First-principles data

[r2SCAN on HSE06 geometries] 4H-silicon carbide, Rh atom occupying a Si lattice site, 4H polytype, charge -1, spin 1, on the hexagonal site of Si, about Cs symmetry, nucleus: C with 4 Si at 1.88 to 1.90 Å, 4.76 Å from the atom with the most spin (remark: the ground state is unsure): site spin magnetisation (Voronoi-cell integration) = 0.022 electrons
[PBEsol on HSE06 geometries] monoclinic hafnia, interstitial Ag atom, charge +2, spin 1/2, about Ci symmetry, nucleus: Hf with 7 O at 2.02 to 2.31 Å, 3.31 Å from the atom with the most spin, mean of 2 alike: site spin magnetisation (Voronoi-cell integration) = 0.001 electrons
[r2SCAN on HSE06 geometries] silicon-I, Au-In pair (Au_Si–In_Si), charge -1, spin 1/2, about Cs symmetry, nucleus: Si with 3 Si at 2.33 to 2.36 Å and 1 In at 2.54 Å, 4.57 Å from the atom with the most spin, mean of 2 alike: site spin magnetisation (Voronoi-cell integration) = 0.029 electrons
[DD-PBE0 on HSE06 geometries] zinc-blende gallium(III) phosphide, Cd-O pair (Cd_Ga–O_P), charge -1, spin 1/2, about C3v symmetry, nucleus: Cd with 1 O at 2.43 Å and 3 P at 2.52 Å, part of the defect, 3.49 Å from the atom with the most spin (remark: this charge is never the stable one; probably depends on the cell's size): site spin magnetisation (Voronoi-cell integration) = 0.054 electrons
[DD-PBE0 on HSE06 geometries] zinc-blende Si0.5Ge0.5, Mn atom occupying a Si lattice site, an ordered alloy, charge -2, spin 5/2, about Td symmetry, nucleus: Ge with 3 Si at 2.37 Å and 1 Mn at 2.46 Å, 2.46 Å from the atom with the most spin, mean of 4 alike: site spin magnetisation (Voronoi-cell integration) = 0.034 electrons
[HSE] α-quartz silicon dioxide [No. 154], Hf-Mg pair (Hf_Si–Mg_Si), charge -1, spin 1/2, about C1 symmetry, nucleus: Si with 4 O at 1.58 to 1.62 Å, 4.99 Å from the atom with the most spin (remark: HSE06, which gave the structure, may spread the hole too far): site spin magnetisation (Voronoi-cell integration) = 0.000 electrons
[HSE] wurtzite AlN [P63mc], Hf on Al's site next to Si on Al's site, charge -1, spin 1/2, about Cs symmetry, nucleus: Hf with 5 N at 2.00 to 2.93 Å and 1 Si at 2.58 Å, part of the defect and with the most spin: site spin magnetisation (Voronoi-cell integration) = 0.370 electrons, integrated s spin density inside the atomic PAW sphere = 0.002 electrons, net p-electron spin within the atom's projector augmented-wave sphere = 0.004 electrons, d contribution to the site's PAW-sphere spin magnetisation = 0.273 electrons
[r2SCAN on HSE06 geometries] m-zirconium dioxide, Y-H pair (Y_Zr–H_i), charge +1, spin 1/2, about C1 symmetry, nucleus: Zr with 7 O at 2.06 to 2.31 Å, 2.13 Å from the atom with the most spin (remark: a lower, rearranged state exists): site spin magnetisation (Voronoi-cell integration) = -0.007 electrons